Calculated properties

According to DFT (r2SCAN), AlC4Ta2Zr (space group P1, #1) has a formation energy of -0.6 eV per atom.
At the r²SCAN+SOC level, Al2Ca3Ga4 (space group C2/m, #12) (remark: doubtful: it includes the strain energy of another functional's geometry) shows a formation energy of -0.5 eV per atom.
At the TM level, an ultrathin sheet of 1T-CS2Ta2 (space group P-3m1, #164) (1 layer) (remark: doubtful: it includes the strain energy of another functional's geometry) shows a formation energy of -1.0 eV per atom.
At the PET-OMAD-S (machine-learned potential) level, CuTe2Ti6 (space group P-62m, #189) shows a formation energy of -0.4 eV per atom.
According to rev-vdW-DF2, BFeNi (space group Pnma, #62) (remark: doubtful: it includes the strain energy of another functional's geometry) has a formation energy of -0.3 eV per atom.
According to PET-OMAD-S (machine-learned potential), C3HfNTi3 (space group R3m, #160) has a formation energy of -1.2 eV per atom.
At the MACE-MPA-0 (machine-learned potential) level, ordered Ta0.25Nb0.75P2 (space group P1, #1) shows a formation energy of -0.7 eV per atom.
At the hybrid DFT (HSE06) level, In5Ga2PSb6 (space group R3m) shows a formation energy of -0.2 eV per atom.
At the PET-OMat-S (machine-learned potential) level, In3IrRh2 (space group Cmmm, #65) shows a formation energy of -0.3 eV per atom.
At the SCAN level, M'-type LuO4Ta (remark: doubtful: it includes the strain energy of another functional's geometry) shows a formation energy of -3.6 eV per atom.
At the DFT (PBEsol) level, BiInMgSn (space group P4mm, #99) shows a formation energy of -0.1 eV per atom.
At the PBEsol+D3(BJ) level, an ultrathin sheet of Ga2InSe2Te (space group Cm, #8) (1 layer) (remark: doubtful: it includes the strain energy of another functional's geometry) shows a formation energy of -0.3 eV per atom.